## amorphous Ga2O3, 72 Ga atoms, non-defective cell, melt-quench realization 5
r²SCAN results
remark: not checked against measurements; a learned potential made the glass
standard deviation of the initial-state Ga 1s core-level shift across atoms: 0.28 eV
minimum initial-state Ga 1s binding energy shift relative to the mean: -0.69 eV
maximum initial-state Ga 1s binding-energy shift relative to the mean over these atoms: 0.48 eV

## amorphous In-Ga-Zn oxide (In:Ga:Zn = 2:1:3), 12 Ga atoms, defect-free, quenched sample 7
r²SCAN results
remark: not checked against measurements; a learned potential made the glass
standard deviation of the initial-state Ga 1s core-level shift across atoms: 0.19 eV
minimum initial-state Ga 1s binding energy shift relative to the mean: -0.27 eV
maximum initial-state Ga 1s binding-energy shift relative to the mean over these atoms: 0.32 eV